Computed values

* gaseous SnH2Cl2⁻, doublet, anion of: dichlorodihydridotin: ωB97X-D3(BJ) zero-point vibrational energy 0.393 eV, lowest harmonic vibrational wavenumber 79 1/cm, highest harmonic vibrational frequency 1852 1/cm
* gaseous CH2SiH3⁺, singlet, rearranged, cation of: silylmethyl radical: ωB97X-D3(BJ) zero-point vibrational energy 1.408 eV, lowest harmonic vibrational wavenumber 64 1/cm, highest harmonic vibrational frequency 3174 1/cm
* gaseous AlH3⁻, doublet, anion of: aluminium trihydride: ωB97X-D3(BJ) zero-point vibrational energy 0.450 eV
* gaseous Zn(acac)2, name: bis(acetylacetonato)zinc: ωB97X-D3(BJ) zero-point vibrational energy 6.178 eV